Computed values

Formula; Space group; System; Theory; Remark; Result
germanium diselenide; R-3m; -; rVV10; -; frequency of the lowest Γ-point optical mode (negative values denote imaginary frequencies) 91.57 cm⁻¹
dicobalt silicide; P-62m; -; r2SCAN; -; frequency of the lowest Γ-point optical mode (negative values denote imaginary frequencies) 134.6 cm⁻¹
RuWO5; Amm2; -; PBEsol; -; frequency of the lowest Γ-point optical mode (negative values denote imaginary frequencies) 65.33 cm⁻¹
ZrTi2Pd; P4/mmm; -; PBEsol; -; "frequency of the lowest Γ-point optical mode (negative values denote imaginary frequencies) 118.0 cm⁻¹; ρph(300 K) in the ab plane 28.30 μΩ cm; phonon resistivity ρph parallel to c at T = 300 K 55.70 μΩ cm; EPC constant λ 0.457; mean free path of electrons at 300 K 3.541 nm"
CaMg3Se4; Cm; 2 GPa; PBEsol; -; "frequency of the lowest Γ-point optical mode (negative values denote imaginary frequencies) 60.06 cm⁻¹; one-third of the trace of the high-frequency dielectric tensor 5.208; directionally averaged long-wavelength refractive index 2.282"
PbZn3Te4; P-43m; -; PBEsol; -; frequency of the lowest Γ-point optical mode (negative values denote imaginary frequencies) 29.03 cm⁻¹
TiAlTa2C4; P2/m; -; PET-MAD-S 1.6 (machine-learned potential); -; frequency of the lowest Γ-point optical mode (negative values denote imaginary frequencies) 106.8 cm⁻¹
Be3Hg5S6Se2; P3m1; -; PET-OMat-S (machine-learned potential); -; frequency of the lowest Γ-point optical mode (negative values denote imaginary frequencies) 12.57 cm⁻¹
Nb3Pb; Cmcm; -; r2SCAN; -; frequency of the lowest Γ-point optical mode (negative values denote imaginary frequencies) -131.5 cm⁻¹
HgSnSe; Cmme; -; r²SCAN+rVV10; -; frequency of the lowest Γ-point optical mode (negative values denote imaginary frequencies) -48.62 cm⁻¹
NbVMo2Se8; Pmm2; -; r²SCAN+D3(BJ); -; frequency of the lowest Γ-point optical mode (negative values denote imaginary frequencies) 23.91 cm⁻¹
Li2SrSe2; P-3m1; -; PBEsol; -; "frequency of the lowest Γ-point optical mode (negative values denote imaginary frequencies) 101.0 cm⁻¹; κl,avg (300 K) 8.290 W/m·K; lattice thermal conductivity perpendicular to the c axis at 300 K 8.725 W/m·K; c-axis phonon thermal conductivity κph at T = 300 K 7.419 W/m·K; average lattice thermal conductivity of the isotopically pure crystal at 300 K 8.741 W/m·K; one-third of the trace of the high-frequency dielectric tensor 4.937"
cadmium diarsenide; I4122; uniaxial [001] strain of +0.8%; LDA; -; frequency of the lowest Γ-point optical mode (negative values denote imaginary frequencies) 49.08 cm⁻¹
YScAl2N4; C2/m; -; PBEsol; -; "frequency of the lowest Γ-point optical mode (negative values denote imaginary frequencies) 187.8 cm⁻¹; one-third of the trace of the high-frequency dielectric tensor 8.138; directionally averaged long-wavelength refractive index 2.853"
SrPb3S4; R-3m; uniaxial [1-100] strain of +0.5%; PBEsol; -; frequency of the lowest Γ-point optical mode (negative values denote imaginary frequencies) 37.03 cm⁻¹
Sr2HfSnO6; C2/m; -; PBEsol; -; "frequency of the lowest Γ-point optical mode (negative values denote imaginary frequencies) 74.19 cm⁻¹; one-third of the trace of the high-frequency dielectric tensor 4.317; directionally averaged long-wavelength refractive index 2.078"
LiSr2CuSb2; P-6m2; -; PBEsol; -; frequency of the lowest Γ-point optical mode (negative values denote imaginary frequencies) 72.89 cm⁻¹
InGe2Te3; P-3m1; -; PET-MAD-S 1.6 (machine-learned potential); -; frequency of the lowest Γ-point optical mode (negative values denote imaginary frequencies) -55.88 cm⁻¹
strontium carbonate; Ama2; -; SevenNet-l3i5 (machine-learned potential); -; frequency of the lowest Γ-point optical mode (negative values denote imaginary frequencies) 53.96 cm⁻¹
Ga4Bi3As; R3m; -; PBEsol; "metallic, and in good metals electrons carry most of the heat; the lattice part leaves out scattering by electrons, so may be too high"; "frequency of the lowest Γ-point optical mode (negative values denote imaginary frequencies) 26.09 cm⁻¹; κl,avg (300 K) 5.858 W/m·K; lattice thermal conductivity perpendicular to the c axis at 300 K 6.328 W/m·K; c-axis phonon thermal conductivity κph at T = 300 K 4.916 W/m·K; average lattice thermal conductivity of the isotopically pure crystal at 300 K 5.886 W/m·K"
C15 TiCo2; Fd-3m; under biaxial strain of +3% in the (110) plane; MEAM (force field); -; frequency of the lowest Γ-point optical mode (negative values denote imaginary frequencies) 85.24 cm⁻¹
strontium zinc oxide; P3121; -; PBEsol; -; "frequency of the lowest Γ-point optical mode (negative values denote imaginary frequencies) 39.09 cm⁻¹; one-third of the trace of the high-frequency dielectric tensor 4.007; directionally averaged long-wavelength refractive index 2.002; refractive index difference ne − no 0.007"
CaMg2H6; P4/mmm; -; r2SCAN; -; frequency of the lowest Γ-point optical mode (negative values denote imaginary frequencies) 155.2 cm⁻¹
Ag2ZnSiS3Se; Cm; -; MACE-MPA-0 (machine-learned potential); -; frequency of the lowest Γ-point optical mode (negative values denote imaginary frequencies) 44.82 cm⁻¹
Al5N3O3; Pmm2; -; SOGGA; -; frequency of the lowest Γ-point optical mode (negative values denote imaginary frequencies) 107.8 cm⁻¹
In4AlGaP2As4; Cm; under biaxial strain of +1.5% in the (001) plane; HSE06; -; frequency of the lowest Γ-point optical mode (negative values denote imaginary frequencies) 49.65 cm⁻¹
Ga2At3; I41/amd; under biaxial strain of -0.75% in the (110) plane; LDA; -; frequency of the lowest Γ-point optical mode (negative values denote imaginary frequencies) -35.72 cm⁻¹
KIn3As2Te2; P-4m2; -; PET-OMat-S (machine-learned potential); -; frequency of the lowest Γ-point optical mode (negative values denote imaginary frequencies) 17.66 cm⁻¹
antiperovskite Sr3SnO; Pm-3m; -; MACE-MPA-0 (machine-learned potential); -; frequency of the lowest Γ-point optical mode (negative values denote imaginary frequencies) 76.76 cm⁻¹
Ca2GaGe; Amm2; -; PET-MAD-S 1.6 (machine-learned potential); -; frequency of the lowest Γ-point optical mode (negative values denote imaginary frequencies) 110.2 cm⁻¹
Ba3Lu4O9; R3; -; PBEsol; -; "frequency of the lowest Γ-point optical mode (negative values denote imaginary frequencies) 32.07 cm⁻¹; one-third of the trace of the high-frequency dielectric tensor 4.402; directionally averaged long-wavelength refractive index 2.098; refractive index difference ne − no 0.039"
SrCaTi2O6; Imm2; -; MACE-MPA-0 (machine-learned potential); -; frequency of the lowest Γ-point optical mode (negative values denote imaginary frequencies) -79.65 cm⁻¹